Computed values

Task: estimate the BEEF-vdW result for MgRhIn2 (Cmcm).
Answer: density of states within about 0.4 eV of the Fermi level 0.382 states/eV per atom

Q: What does HSE06 hybrid DFT give for Ba-site Sr (SrBa) in BaSn2Ge2 (I4/mmm) (1/5 substitution)?
A: The density of states within about 0.4 eV of the Fermi level is 0.327 states/eV per atom.